Calculated properties

DFT-PBEsol run on hexagonal Ca3Ag3As2P (P-62m) (remark: doubtful) finished: static relative permittivity = 32.7
DFT-r2SCAN run on orthorhombic Nb6Mn5Ru (Immm), neutral niobium vacancy (next to 7 Mn, 6 Nb and 1 Ru), cell size N_atoms = 24 finished: average outward displacement of the defect's nearest neighbors = -0.004 Å, displacement d_max of the most displaced host atom = 0.142 Å
DFT-PBEsol run on rhombohedral InTeS2 (R-3m), (10-10) face, 5.4 Å thin film finished: calculated band gap = 0.00 eV
Stillinger-Weber (force field) run on rhombohedral Cd4ZnS4Te (R3m) finished: VRH shear modulus G = 35.00 GPa, polycrystalline Young's modulus (Hill) = 89.67 GPa, C11 = 122.4 GPa, C12 = 45.80 GPa, C13 = 40.36 GPa, C33 = 116.7 GPa
SCAN run on orthorhombic Ti3SiO8 (Immm) (remark: doubtful: it includes the strain energy of another functional's geometry) finished: ΔE_f = -3.26 eV/atom
r²SCAN+rVV10 run on orthorhombic In2S3 (Imm2), (110) face, 11.2 Å thin film finished: ionization energy = 6.79 eV
DFT-HSE06 run on Ir2CoNiRh2Al8 (Imm2) finished: ΔE_f = -0.88 eV/atom
BEEF-vdW run on tetragonal Ca2Ir3PdGe4 (P-4m2), neutral boron at an interstitial site, cell size N_atoms = 30 finished: DOS within ~0.4 eV of E_F = 0.481 states/eV per atom
BLYP run on cubic V6GaRh (Pm-3) finished: DOS within ~0.4 eV of E_F = 1.168 states/eV per atom
TPSS run on NiAs-type VS (P63/mmc) finished: DOS within ~0.4 eV of E_F = 0.813 states/eV per atom
HSE12 run on SrPS4 (P-1), (010) surface, 12.7 Å film finished: electron affinity (EA) = 3.55 eV
DFT-HSE06 run on PtAu3 (Pmmm), neutral Pt-on-Au antisite (next to 8 Au and 4 Pt), 32-atom cell finished: DOS within ~0.4 eV of E_F = 0.311 states/eV per atom
SG4 run on monoclinic Ga3Al5As3Sb5 (Cm) finished: calculated energy separation between the highest filled and lowest empty states = 0.000 eV
DFT-PBEsol run on triclinic Fe4As4TeSe3 (P1) finished: V/N = 15.9 Å³ per atom
OFR2 run on rhombohedral Sc2Co3Al (R-3m) finished: DOS within ~0.4 eV of E_F = 1.246 states/eV per atom
DFT-r2SCAN run on hexagonal NpBr3 (P63/m), (0001) face, 8.7 Å thin film finished: net magnetization = 1.00 μ_B/atom
MACE-MPA-0 (machine-learned potential) run on tetragonal FeIr8 (I4/mmm) finished: ΔE_f = -0.02 eV/atom
DFT-r2SCAN run on Mg3Ni8Sn (Cm), neutral Ni vacancy (site 3 of 4), 36-atom cell finished: DOS within ~0.4 eV of E_F = 0.930 states/eV per atom
DFT-r2SCAN run on CoCu3Sn6 (P3m1) finished: ΔE_f = 0.07 eV/atom
PET-OMAD-S (machine-learned potential) run on orthorhombic ZrW2MoS8 (Pmm2) (remark: doubtful: it includes the strain energy of another functional's geometry) finished: ΔE_f = -0.99 eV/atom
DFT-PBEsol run on Ta2VRu5 (Pbam) finished: DOS within ~0.4 eV of E_F = 0.570 states/eV per atom, VRH shear modulus G = 119.8 GPa, polycrystalline Young's modulus (Hill) = 315.3 GPa, Poisson's ratio (Hill) = 0.316, polycrystalline longitudinal sound velocity = 5.795 km/s, transverse acoustic velocity v_T in polycrystalline form = 3.006 km/s
r²SCAN+D3(BJ) run on hexagonal Sb2Te, iodine replacing tellurium (6-fold site), 1-in-12 replacement finished: DOS within ~0.4 eV of E_F = 0.313 states/eV per atom
DFT-PBEsol run on monoclinic YTiSi2O7 (C2) finished: calculated largest energy gap near the Fermi level = 3.556 eV, calculated energy separation between the highest filled and lowest empty states = 0.266 eV
DFT-PBEsol run on tetragonal Zr2TiNi (P4/mmm) finished: DOS within ~0.4 eV of E_F = 1.054 states/eV per atom
DFT-HSE06 run on ScCuOS (P4/nmm), (100) surface, 12.6 Å film (remark: doubtful: it includes the strain energy of another functional's geometry) finished: surface energy σ = 0.94 J m⁻²
DFT-PBEsol run on Ta3C2 (R-3c), (10-11) surface, 9.0 Å film finished: calculated band gap = 0.00 eV
MS-PBEl run on MoWTi4Al6 (Cm) (remark: doubtful: it includes the strain energy of another functional's geometry) finished: ΔE_f = -0.26 eV/atom
r²SCAN+D3(BJ) run on InSb3S6 (P21/m), sheet, 2 layers (remark: doubtful: the cells may differ in a second way, such as a distortion that only some of them made, so their differences needn't come from the stated change) finished: calculated band gap = 0.96 eV
DFT-HSE06 run on triclinic KH4MnO2Cl3 (P-1) finished: calculated largest energy gap near the Fermi level = 5.070 eV, calculated energy separation between the highest filled and lowest empty states = 5.070 eV, max. atomic spin moment m_s = 4.417 μB
SCAN0 run on SrRuP2O8 (C2/m), As substituting for P, 1 in 6 (remark: doubtful) finished: calculated largest energy gap near the Fermi level = 3.293 eV
DFT-PBEsol run on PdAu3In (Cmcm) finished: Debye characteristic temperature from elastic data = 192.2 K
SOGGA run on KVS2O8 (C2/m), neutral Cu interstitial, 36-atom cell finished: net μ_spin per cell = 7 μB, max. atomic spin moment m_s = 2.192 μB